At the SevenNet-0 (machine-learned potential) level, MgAgZn2 (space group P4/mmm) shows an elastic stiffness coefficient c44 of 9.38 GPa, a νH of 0.423, a longitudinal acoustic velocity (polycrystalline average) of 3.350 km s⁻¹, a transverse elastic wave velocity in the polycrystal of 1.222 km s⁻¹ and a ΘD (elastic) of 161.7 K. According to MACE-MPA-0 (machine-learned potential), LiAgSO4 (space group I-4) has an elastic stiffness coefficient c44 of 11.14 GPa, a νH of 0.381, a longitudinal acoustic velocity (polycrystalline average) of 4.003 km s⁻¹, a transverse elastic wave velocity in the polycrystal of 1.758 km s⁻¹ and a ΘD (elastic) of 240.6 K. At the PBEsol level, rhombohedral BrF₂Rb (space group R3̄m, no. 166) shows an elastic stiffness coefficient c44 of -0.82 GPa. According to PET-OMat-S (machine-learned potential), trigonal C₃HfTa₂V₃ (space group P3m1, no. 156) has an elastic stiffness coefficient c44 of 61.82 GPa, a νH of 0.317, a longitudinal acoustic velocity (polycrystalline average) of 5.459 km s⁻¹, a transverse elastic wave velocity in the polycrystal of 2.827 km s⁻¹ and a ΘD (elastic) of 402.7 K. According to PET-OMAD-S (machine-learned potential), Sr4GeSn (space group R-3m) has an elastic stiffness coefficient c44 of 17.73 GPa, a νH of 0.268, a longitudinal acoustic velocity (polycrystalline average) of 3.414 km s⁻¹, a transverse elastic wave velocity in the polycrystal of 1.922 km s⁻¹ and a ΘD (elastic) of 188.4 K. According to PBEsol, rhombohedral AlAs₃Ga₃Sb (space group R3m, no. 160) has an elastic stiffness coefficient c44 of 33.21 GPa, a νH of 0.261, a theoretical Vickers hardness (Hv, empirical model) of 5.474 GPa, a longitudinal acoustic velocity (polycrystalline average) of 4.734 km s⁻¹, a transverse elastic wave velocity in the polycrystal of 2.692 km s⁻¹ and a ΘD (elastic) of 308.1 K. At the PBEsol level, La5TiIn2N2 (space group I4/mmm) shows an elastic stiffness coefficient c44 of 50.32 GPa, a νH of 0.259, a longitudinal acoustic velocity (polycrystalline average) of 4.463 km s⁻¹, a transverse elastic wave velocity in the polycrystal of 2.546 km s⁻¹ and a ΘD (elastic) of 292.7 K. According to PET-MAD-S 1.6 (machine-learned potential), tetragonal Hf₃NbRh₂ (space group P4/mmm, no. 123) has an elastic stiffness coefficient c44 of 58.77 GPa and a νH of 0.357. According to PET-OMat-S (machine-learned potential), rhombohedral GaIn₂P₃ (space group R3, no. 146) has an elastic stiffness coefficient c44 of 30.29 GPa, a νH of 0.258, a theoretical Vickers hardness (Hv, empirical model) of 5.405 GPa, a longitudinal acoustic velocity (polycrystalline average) of 4.978 km s⁻¹, a transverse elastic wave velocity in the polycrystal of 2.842 km s⁻¹ and a ΘD (elastic) of 323.8 K. At the PBEsol level, cubic AgZn₂Zr (space group F4̄3m, no. 216) shows an elastic stiffness coefficient c44 of 49.13 GPa, a ħω_p (directional average) of 5.040 eV, a direction-averaged resistivity scaling figure of merit (ρ0λ) of 12.83 10⁻¹⁶ Ω m², a νH of 0.386, a longitudinal acoustic velocity (polycrystalline average) of 4.360 km s⁻¹ and a transverse elastic wave velocity in the polycrystal of 1.877 km s⁻¹. According to PET-MAD-S 1.6 (machine-learned potential), rhombohedral Ca₂RhZn₃ (space group R3̄m, no. 166) has an elastic stiffness coefficient c44 of 32.05 GPa, a νH of 0.342, a longitudinal acoustic velocity (polycrystalline average) of 4.272 km s⁻¹, a transverse elastic wave velocity in the polycrystal of 2.094 km s⁻¹ and a ΘD (elastic) of 264.7 K. According to LDA, cubic CoMn₃ (space group Pm3̄m, no. 221) (remark: doubtful) has an elastic stiffness coefficient c44 of 245.6 GPa, a νH of 0.283, a longitudinal acoustic velocity (polycrystalline average) of 7.735 km s⁻¹, a transverse elastic wave velocity in the polycrystal of 4.258 km s⁻¹ and a ΘD (elastic) of 657.1 K. According to PET-OMAD-S (machine-learned potential), tetragonal CuScTi (space group P4/nmm, no. 129) has an elastic stiffness coefficient c44 of 57.63 GPa, a νH of 0.297, a longitudinal acoustic velocity (polycrystalline average) of 5.368 km s⁻¹, a transverse elastic wave velocity in the polycrystal of 2.886 km s⁻¹ and a ΘD (elastic) of 374.5 K. At the HSE06 level, cubic SrYZn₂ (space group Fm3̄m, no. 225) shows an elastic stiffness coefficient c44 of 31.49 GPa, a νH of 0.234, a longitudinal acoustic velocity (polycrystalline average) of 3.917 km s⁻¹, a transverse elastic wave velocity in the polycrystal of 2.307 km s⁻¹ and a ΘD (elastic) of 256.2 K. At the Stillinger-Weber (force field) level, rhombohedral Cd₄HgSTe₄ (space group R3m, no. 160) shows an elastic stiffness coefficient c44 of 18.99 GPa, a νH of 0.301, a longitudinal acoustic velocity (polycrystalline average) of 3.451 km s⁻¹, a transverse elastic wave velocity in the polycrystal of 1.841 km s⁻¹ and a ΘD (elastic) of 193.0 K. According to MACE-MPA-0 (machine-learned potential), rhombohedral GaHfInMgO₆ (space group R3, no. 146) has an elastic stiffness coefficient c44 of 68.43 GPa, a highest Γ-point phonon frequency of the simulation cell of 645.2 1/cm, a ΔE_mix vs. R3 MgGa₂HfO₆ and R3 MgIn₂HfO₆ of 11.61 meV atom⁻¹, a νH of 0.308, a longitudinal acoustic velocity (polycrystalline average) of 6.052 km s⁻¹ and a transverse elastic wave velocity in the polycrystal of 3.187 km s⁻¹.